DFT results

Formula & Symmetry & Case & Theory & Mean-field Curie temperature from disordered local moments [K] \\
\hline
cubic Fe3Co4As & No. 229 & transition: Curie & PBE disordered spins, mean field & 1233 \\
allabogdanite (Fe2P) & - & transition: Curie & r²SCAN disordered spins & 846 \\
rhombohedral Y2Fe17 & - & transition: Curie & r²SCAN disordered spins & 2304 \\
Mn2GeSiTe6 & R3 & transition: Curie & r²SCAN disordered spins, mean field & 518 \\